{"compound": "clean RuAl(110) surface", "system": "surface Ru atom (bonded to 6 Al and 4 Ru, and to O and C of the adsorbate; 0.1 Å above the adsorbate-free surface's top heavy atom) beside reacted Co(CO)3(NO) (split into C2CoNO3 (on Al and Ru) and CO (on Ru)), coverage 1.00 per nm²", "method": "r²SCAN+rVV10", "remark": "other products may be lower", "smallest bond length d(Ru–Al) [angstrom]": 2.55, "length of the longest ruthenium–aluminum bond [angstrom]": 2.64, "minimum Ru–Ru bond length [angstrom]": 2.90, "largest bonded Ru–Ru distance [angstrom]": 3.05, "r(Ru_surf–O_ads) [angstrom]": 2.30, "r(Ru_surf–C_ads) [angstrom]": 2.44}